formula  symmetry  method  magnetisation μ0M [T]  spin polarization ratio at the Fermi level [%]
CrMn3Te8  R-3m, No. 166  r2SCAN+rVV10  0.42  50